DFT results

We ran HSE on Ba2Mg4SbAsBi2 [Cm] and found that its calculated electronic band gap is 1.2 eV. When a neutral Ni vacancy in SrNi2V2O8 [R-3] (52-atom cell) is calculated with r²SCAN, the mean outward relaxation of the nearest neighbours around the defect is 0.148 Å and the maximum host-atom displacement is 0.178 Å.